Computed values

Q: What does r²SCAN give for Zn at the Σ5 [001] symmetric tilt grain boundary with (310) boundary plane in fcc Cu (substitutional (Cu replaced), solute loading 4.95 atoms per nm²)?
A: The minimum Zn–Cu separation is 2.58 Å, the q_Bader(Zn solute) is 0.35 e and the change in grain boundary normal expansion with respect to the clean boundary is 0.10 Å.